When Ni₃Zn₂Al intermetallic (P4/mmm, No. 123) is calculated with PBE (remark: without LO-TO splitting), the highest phonon wavenumber at q = 0 (without LO–TO splitting) is 322 1/cm.

We ran r2SCAN on a 2D sheet of In₂Sb₄Se₆Te₃ and found that its E_vac − E_CBM is 5.13 eV.